{"compound": "AcAs2O6Cl", "space_group": "C2/c", "method": "DFT-r2SCAN", "volume [A^3/atom]": 18.9}